Calculated properties

compound, symmetry, system, functional, calculated smallest direct gap [eV]
monoclinic Sn2SrTe3(0 1 0), C2/m, 20.5 Å film, HISS, 0.441